First-principles data

formula; system; functional; result
gas-phase protolytic ligand exchange between TiI4 and CH3C(O)OH forming Ti(CH3C(O)O)I3 and HI; -; ωB97X-D3(BJ); "Ti-O distance (new bond in the first product) 2.00 Å; Ti-O Mayer bond order (new bond in the first product) 1.25; Hirshfeld charge on the Ti in the first product 0.30 e; H-I distance (new bond in the second product) 1.61 Å; H-I Mayer bond order (new bond in the second product) 0.99"
fifth intermediate in the aqueous cleavage of the Ti-O bond of Ti(OSiH3)2(OH)-OSiH3 (a cluster model of a silicate of Ti) by H2O2 (keeping its O-O bond); "3 further explicit waters, etchant at 1 mol/L, a path on which the metal first binds the new group; at this point: with the bond whole and a new group other than water on the metal"; B3LYP-D4/C-PCM; Ti-O distance (bond to the leaving group) 2.151 Å